| Formula | Case | Theory | Remark | IR intensity per cell from the dynamic dipole normal to the surface [km/mol] |
|---|---|---|---|---|
| (0001)-oriented β-Si3N4 with 6.0 NH2 and 6.0 NH surface species per nm² | band of the scissor of NH2 bonded to Si (the higher in wavenumber of 2 such; one mode per cell) at the reacting site after the step N-H* + N-Hf(NH2)3* → (N)2Hf(NH2)2* + NH3 (earlier: HfCl4 binds at N-H and loses Cl as HCl, then NH3 replaces the grafted group's Cl with NH2, releasing HCl (three times)), A_cell = 1.5 nm² | GGA-PBEsol | not checked against measurements; the product may have lower forms | 5.1 |
| OH-covered monoclinic HfO2(-111) (2.3 terminal OH nm⁻², 2.3 bridging OH nm⁻²) | band of the bend of OH bonded to two Hf (the lower in wavenumber of 2 such; one mode per cell) at the reacting site before the step O-H* + InMe3 → O-InMe2* + CH4, A_cell = 1.3 nm² | r2SCAN+rVV10 | not checked against measurements | 35 |